Computed values

GaF<sub>3</sub>(01-12) carrying one additional GaF<sub>3</sub> formula unit, added Ga atom (originally bonded to 6 F) carrying 1 C2H5 (the surface has 1 F fewer), 2.01 nm² cell by r2SCAN+rVV10 -> Bader charge on Ga 1.79 e, total Bader charge of the ligands -0.20 e, outward relaxation of the Ga atom 0.07 angstrom, d<sub>min</sub>(Ga–surface) 1.96 angstrom, number of remaining Ga–surface bonds 5